Simulation summary

[r2SCAN] CaHf2Pd9 (P4/mmm): V/N = 16 Å³/atom
[r2SCAN+rVV10] Ca3GaAs3 (P63/m): V/N = 28 Å³/atom